DFT results

[PET-MAD-S 1.6 (machine-learned potential)] Ga2AlPAs2 (I-4m2), (001) plane strained biaxially by +3%: atomic volume = 22.7 A^3/atom